Calculated properties

Hf2O (space group No. 58), (1 0 0) face | r2SCAN | vacuum work function: 4.34 eV
W3Ta5 (space group No. 123), (1 1 3) face | r2SCAN | vacuum work function: 3.99 eV